stepped H-covered Si(001)-(2×1) with SB steps of the nonrebonded type, reaction H* + H* → H2(g) (recombinative desorption) at two neighbouring atoms of a step's edge (Si-H and Si-H), 4.73 nm² cell | transition-state theory on HSE06-D3(BJ)//r2SCAN+rVV10 (remark: r2SCAN+rVV10 missed its lab check on barriers; a spin crossing wasn't calculated) | log10[k(400 °C)/s⁻¹]: -3.6 | log10[k(600 °C)/s⁻¹]: 0.5 | log10[k(800 °C)/s⁻¹]: 3.0 | log10[k(1000 °C)/s⁻¹]: 4.8